Formula  Space group  Case  Functional  Result  experimental value
SnZrS<sub>4</sub>  C2/m  119Sn Mössbauer spectroscopy  r2SCAN+rVV10  isomer shift against CaSnO3 or SnO2 (Sn) 1.08 mm/s; quadrupole splitting (Sn) -0.42 mm/s; field gradient Vzz (Sn) 5.06 ×10²¹ V/m²; field gradient's asymmetry (Sn) 0.15  -
EuKP<sub>3</sub>O<sub>9</sub>  P-6c2  -  DFT-r2SCAN  gap slope with pressure -18.6 meV/GPa; calculated gap slope with log volume 0.78 eV; calculated least direct gap slope with log volume 0.76 eV; log moment slope with log volume 0.00; hydrostatic bulk modulus 41.6 GPa  -
L12 Rh<sub>3</sub>Ta  -  -  DFT-r2SCAN  electrons per atom (filled shells, Ta 5d) 3.7; band centre from the Fermi level (filled shells, Ta 5d) -3.35 eV; electrons per atom (filled shells, Rh 4d) 8.2; band centre from the Fermi level (filled shells, Rh 4d) -3.08 eV  -
Cu<sub>4</sub>YGe<sub>2</sub>  Cmmm  -  DFT-r2SCAN  elastic constant (C44) 68.7 GPa; elastic constant (C55) 40.0 GPa; elastic constant (C66) 68.5 GPa  -
HfNa<sub>4</sub>O<sub>4</sub>  P-1  -  DFT-r2SCAN  hole mass (at 28° from [1−10]) 11 m_e; hole mass (at 14° from [110]) 15 m_e; hole mass (at 5° from [01−1]) 30 m_e  -
PuPaAc<sub>2</sub>N<sub>6</sub>  P2<sub>1</sub>/c  -  DFT-r2SCAN  distance to the next valence band of its spin 0.04 eV  -
SnPO<sub>4</sub>  C2/m  -  r2SCAN shifted to the HSE06 gap  onset of direct absorption at 1 per μm 4.85 eV; calculated onset above band gap 0.29 eV; onset of direct absorption at 10 per μm 5.26 eV; direct absorption at 589 nm 0.00 per μm; efficiency of an ideal solar cell 0.5 μm thick by direct absorption 0.0 %  -
Hf<sub>4</sub>AlN<sub>2</sub>S  P-6m2  -  DFT-r2SCAN  electrons per atom (filled shells, Al 3p) 2.2; band centre from the Fermi level (filled shells, Al 3p) -2.87 eV; electrons per atom (filled shells, Hf 5d) 2.8; band centre from the Fermi level (filled shells, Hf 5d) -3.64 eV; electrons per atom (filled shells, N 2p) 4.0; band centre from the Fermi level (filled shells, N 2p) -6.13 eV  -
copper(II) molybdate-III  -  -  DFT-r2SCAN  bulk modulus 106 GPa  bulk modulus 62 GPa (γ, second-order Birch-Murnaghan fit, B' fixed at 4, high-pressure powder XRD)
AuCu<sub>2</sub>Rb<sub>2</sub>Br<sub>6</sub>  C2/m  -  r2SCAN+rVV10  colour CIELAB (L*) 42; colour CIELAB (a*) 2; colour CIELAB (b*) -2; colour CIELAB (C*) 3  -
LaCa<sub>12</sub>Sr<sub>3</sub>  P4/mmm  -  DFT-r2SCAN  volume 45.5 Å³ per atom  -
NbGaSr<sub>4</sub>O<sub>8</sub>  P2<sub>1</sub>/c  -  DFT-r2SCAN  electrons per atom (filled shells, Ga 4s) 0.5; band centre from the valence band top (filled shells, Ga 4s) -4.64 eV; electrons per atom (filled shells, Ga 4p) 0.9; band centre from the valence band top (filled shells, Ga 4p) -2.35 eV; electrons per atom (filled shells, Nb 4d) 2.6; band centre from the valence band top (filled shells, Nb 4d) -3.33 eV  -
PtPdMg  Pnma  -  DFT-r2SCAN  permittivity at 633 nm (ε1) -6.9; permittivity at 633 nm (ε2) 21  -
Au<sub>3</sub>Mg<sub>2</sub>Sc<sub>2</sub>  R-3m  -  DFT-r2SCAN  nearest neighbours (Sc–Au) 2.77 Å; nearest neighbours (Mg–Au) 2.81 Å  -
Mg<sub>10</sub>LaSr  Pmmm  -  DFT-r2SCAN  states at the Fermi level per eV per atom of its element (Sr 4d) 0.91; states at the Fermi level per eV per atom of its element (La 5d) 1.59; states at the Fermi level per eV per atom of its element (La 4f) 0.097  -
CuCoGe  P4/nmm  -  DFT-r2SCAN  electrons per atom (filled shells, Ge 4p) 3.1; band centre from the Fermi level (filled shells, Ge 4p) -3.78 eV  -